First-principles data

MgBeF$_4$(112) surface (Cmcm) / r2SCAN / adsorption energy of CO by r2SCAN -0.34 eV
MgCd$_2$BeTe$_4$ (I$\bar{4}$) / r2SCAN+rVV10 / net moment 0.0 μB per atom